Computed values

Formula	Symmetry	Theory	Energy of formation [eV per atom]
Y6BiSe4	Cmcm, No. 63	r2SCAN+rVV10	-1.70
C21H23NO5S	P1	r2SCAN+rVV10	-0.19
Rb2CrSnCl6	C2/m	r2SCAN+U+rVV10	-1.65
Mn2PdZn9	C2/m, No. 12	r2SCAN	-0.14
C5H9NS2	P-1, No. 2	r2SCAN+rVV10	-0.13
Ca2Y5Fe2	Cmce	r2SCAN	0.11
Ca3Ni2Sn4	C2/m, No. 12	r2SCAN	-0.54
Ca6Tc2N6H	R-3, No. 148	r2SCAN	-1.01